ωB97M-V/SMD//B3LYP-D4 with no outer waters gives aqueous [Pd(C3H4N2)(H2O)3]²⁺ (square planar, singlet, ligand bound by 1 ring N, protonated at ring N; ligand, in any protonation state: pyrazole) a net atomic charge of palladium from intrinsic atomic orbitals of 1.04 e, an intrinsic atomic orbital charge on the pyrazole ligand of 0.33 e, an average IAO charge per water ligand of 0.21 e and a max q_IAO(H) of 0.457 e.
ωB97M-V/SMD//B3LYP-D4 with no outer waters predicts that [PdCl(H2O)3]+ (solvent: water) (singlet, square-planar structure) has a net atomic charge of palladium from intrinsic atomic orbitals of 0.96 e, an IAO atomic charge of the chlorine ligand of -0.56 e, an average IAO charge per water ligand of 0.20 e and a max q_IAO(H) of 0.454 e.
ωB97M-V/SMD//B3LYP-D4 with no outer waters gives [Pd(C6H5N3)(H2O)3]2+ (solvent: water) (square planar, singlet, ligand bound by 1 ring N, protonated at ring N; ligand, in any protonation state: benzotriazole) a net atomic charge of palladium from intrinsic atomic orbitals of 1.04 e, an intrinsic atomic orbital charge on the benzotriazole ligand of 0.33 e, an average IAO charge per water ligand of 0.21 e and a max q_IAO(H) of 0.454 e.
ωB97M-V/SMD//B3LYP-D4 with no outer waters gives [Pd(NH3)(H2O)3]2+ (solvent: water) (singlet, square-planar structure) a net atomic charge of palladium from intrinsic atomic orbitals of 1.03 e, an intrinsic atomic orbital charge on the ammonia ligand of 0.36 e, an average IAO charge per water ligand of 0.20 e and a max q_IAO(H) of 0.454 e.
ωB97M-V/SMD//B3LYP-D4 with no outer waters predicts that [Pd(OH)2(H2O)4]2+ (solvent: water) (oct., spin mult. 1) has a net atomic charge of palladium from intrinsic atomic orbitals of 1.69 e, an average IAO charge per water ligand of 0.25 e, an average IAO charge per hydroxide ligand of -0.34 e and a max q_IAO(H) of 0.467 e.
ωB97M-V/SMD//B3LYP-D4 with no outer waters predicts that [Pd(H2O)4]2+ (solvent: water) (singlet, square-planar structure) has a net atomic charge of palladium from intrinsic atomic orbitals of 1.11 e, an average IAO charge per water ligand of 0.22 e and a max q_IAO(H) of 0.457 e.